Simulation summary

Formula, Space group, Functional, B0 [GPa]
IrCo2NiGe4, P4/mmm, PET-OMat-S (machine-learned potential), 140
F8GeSn, "C2/m, #12", PET-MAD-S 1.6+D3(BJ) (machine-learned potential), 54
InScZnO4, R3m, SevenNet-l3i5 (machine-learned potential), 140
CoPt2Ni3, Cm, MACE-MPA-0 (machine-learned potential), 217